{"compound": "CsI7 (110)", "space_group": "Cmcm", "method": "the study of adsorption in HSE06 (starting from r2SCAN+rVV10's structures)", "E_ads of CO (HSE06) [eV]": -0.01}
{"compound": "AgH7C5O2 (100)", "space_group": "P21/c", "method": "the study of adsorption in HSE06 (starting from r2SCAN+rVV10's structures)", "E_ads of CO (HSE06) [eV]": 0.00}
{"compound": "Na2NiP2", "space_group": "Cmcm", "system": "(110) surface", "method": "the study of adsorption in HSE06 (starting from r2SCAN's structures)", "E_ads of CO (HSE06) [eV]": -0.19}
{"compound": "ZrMoGe (210)", "space_group": "Pnma", "method": "the study of adsorption in HSE06 (starting from r2SCAN's structures)", "E_ads of CO (HSE06) [eV]": -2.25}
{"compound": "SmCrTeO6 (10-12)", "space_group": "P-31c", "method": "the study of adsorption in HSE06 (starting from r2SCAN's structures)", "E_ads of CO (HSE06) [eV]": -0.56}
{"compound": "CdZn4Se4S (100)", "space_group": "Imm2", "method": "the study of adsorption in HSE06 (starting from r2SCAN's structures)", "E_ads of CO (HSE06) [eV]": -0.21}
{"compound": "YPS4 (101)", "space_group": "I41/acd", "method": "the study of adsorption in HSE06 (starting from r2SCAN+rVV10's structures)", "E_ads of CO (HSE06) [eV]": -0.43}
{"compound": "Hf4CN (110)", "space_group": "Imma", "method": "the study of adsorption in HSE06 (starting from r2SCAN's structures)", "E_ads of CO (HSE06) [eV]": -4.208}
{"compound": "chalcopyrite ZnSnP2 (100)", "method": "the study of adsorption in HSE06 (starting from r2SCAN's structures)", "E_ads of CO (HSE06) [eV]": -0.33}
{"compound": "Ag2SnTe2Se (100)", "space_group": "Cmc21", "method": "the study of adsorption in HSE06 (starting from r2SCAN+rVV10's structures)", "E_ads of CO (HSE06) [eV]": -0.11}
{"compound": "AgZn2AlSe4 (101)", "space_group": "I-42m", "system": "slab: large", "method": "the study of adsorption in HSE06 (starting from r2SCAN's structures)", "E_ads of CO (HSE06) [eV]": -0.38}
{"compound": "MnCN2 (01-12)", "space_group": "R-3m", "method": "the study of adsorption in HSE06 (starting from r2SCAN+rVV10's structures)", "E_ads of CO (HSE06) [eV]": -0.13}